{"formula": "hexagonal RbZnP", "sg": "P63/mmc", "xc": "DFT (LDA)", "calculated minimum direct band gap [eV]": 0.506}
{"formula": "cubic SeF6", "sg": "Im-3m", "case": "at 8 GPa", "xc": "rVV10", "calculated minimum direct band gap [eV]": 3.422}
{"formula": "Pb2MgI6", "sg": "P-31m", "xc": "evGW0@r²SCAN", "calculated minimum direct band gap [eV]": 3.874}
{"formula": "monoclinic CsRb5Au2Br4", "sg": "C2/m", "xc": "evGW@r²SCAN", "calculated minimum direct band gap [eV]": 6.002}
{"formula": "PbHg4S5", "sg": "Imm2", "xc": "evGW0@r²SCAN", "calculated minimum direct band gap [eV]": 1.531}
{"formula": "wurtzite InSb", "sg": "P63mc", "case": "-0.75% uniaxial strain along [0001]", "xc": "PBE0", "calculated minimum direct band gap [eV]": 1.018, "total energy per atom referenced to zero strain [meV per atom]": 1.014, "uniaxial stress (tension positive) [GPa]": -0.649, "expt.": "unstrained InSb (zincblende, F-43m): band gap = 0.18 eV (298 K)"}
{"formula": "hexagonal Ga2S3", "sg": "P61", "case": "+2% biaxial strain in the (0001) plane, other dimensions held", "xc": "r²SCAN+SOC", "calculated minimum direct band gap [eV]": 2.248, "expt.": "unstrained Ga2S3 (Cc): band gap = 2.8 eV"}
{"formula": "Zn3MoN4", "sg": "Pmn21", "xc": "r²SCAN0", "calculated minimum direct band gap [eV]": 4.531}